## diamond (C), complex of a native C interstitial and H at an interstitial site, N↑ − N↓ equivalent to 1 μB at q = 0 and 0 μB at q = -1
r2SCAN results
ΔQ (0/-1): 0.24 amu^½ Å
largest atomic displacement between the 0 and -1 charge states: 0.02 Å

## zinc-blende InP, substitutional Pt on the In site, N↑ − N↓ equivalent to 3 μB at q = 0 and 2 μB at q = -1
HSE06 results
remark: the spin is unsure
ΔQ (0/-1): 3.61 amu^½ Å
largest atomic displacement between the 0 and -1 charge states: 0.15 Å

## cubic GaP, substitutional Ir on the Ga site, N↑ − N↓ equivalent to 1 μB at q = +1 and 0 μB at q = 0
r2SCAN results
remark: the spin is unsure
ΔQ (+1/0): 3.60 amu^½ Å
largest atomic displacement between the +1 and 0 charge states: 0.16 Å

## interstitial O near the interface of SiO2 on the polar faces of GaN, 5.1 Å into the GaN from interface 2, the N face, (000-1), of GaN against SiO2, bonded to 4 Ga at charge +2, bonded to 3 Ga at charge -2
HSE06 results
remark: one site in one model; this method missed its lab check; includes rebonding
ΔQ (0/-2): 9.3 amu^½ Å

## ordered Hf<sub>0.5</sub>Zr<sub>0.5</sub>O<sub>2</sub> in Pc, substitutional La on the Hf site, N↑ − N↓ equivalent to 1 μB at q = 0 and 0 μB at q = -1
HISS results
remark: the same atoms are lower as another defect
ΔQ (0/-1): 3.42 amu^½ Å
largest atomic displacement between the 0 and -1 charge states: 0.19 Å

## α-Al<sub>2</sub>O<sub>3</sub> in R-3c, substitutional Pt on the Al site, N↑ − N↓ equivalent to 1 μB at q = -2 and 0 μB at q = -3
DD-r²SCAN results
remark: one charge is never the lowest (negative U)
ΔQ (-2/-3): 5.26 amu^½ Å
largest atomic displacement between the -2 and -3 charge states: 0.34 Å

## O vacancy close to the Ge(001)/HfO<sub>2</sub> interface, 0.4 Å into the amorphous HfO2 from interface 1, the upper (001) face of Ge against HfO2, at a site bonded to 2 Ge + 1 Hf
HSE06 results
remark: one site in one model; one charge is only metastable; includes a wider rearrangement of the stack; the carrier is trapped on other atoms nearby; this method missed its lab check; includes rebonding
ΔQ (+1/0): 36.9 amu^½ Å

## wurtzite ZnO, substitutional P on the O site, N↑ − N↓ equivalent to 0 μB at q = +3 and 1 μB at q = +2, higher-lying local minimum at q = +3
DD-r²SCAN results
remark: the same atoms are lower as another defect; it has rearranged away from the named sites; one charge is never the lowest (negative U)
ΔQ (+3/+2): 17.59 amu^½ Å
largest atomic displacement between the +3 and +2 charge states: 1.76 Å

## monoclinic ZrO2 in P21/c, Pd on Zr's site, net spin 0 μB at charge -2 and 1 μB at charge -3
DD-r²SCAN results
ΔQ (-2/-3): 2.05 amu^½ Å
largest atomic displacement between the -2 and -3 charge states: 0.20 Å

## bixbyite In2O3 in Ia-3, Re on In's site, on the In site with 6 O neighbours at a mean 2.19 Å, net spin 1 μB at charge +3 and 2 μB at charge +2
HISS results
ΔQ (+3/+2): 2.26 amu^½ Å
largest atomic displacement between the +3 and +2 charge states: 0.18 Å

## hexagonal GeO<sub>2</sub>, missing Ge atom, N↑ − N↓ equivalent to 0 μB at q = 0 and 1 μB at q = -1, higher-lying local minimum at q = 0
r2SCAN results
remark: it has rearranged away from the named sites; one charge is never the lowest (negative U)
ΔQ (0/-1): 18.15 amu^½ Å
largest atomic displacement between the 0 and -1 charge states: 1.70 Å

## rutile SnO<sub>2</sub>, substitutional Co on the Sn site, N↑ − N↓ equivalent to 2 μB at q = +1 and 1 μB at q = 0
HISS results
remark: the spin is unsure
ΔQ (+1/0): 3.10 amu^½ Å
largest atomic displacement between the +1 and 0 charge states: 0.17 Å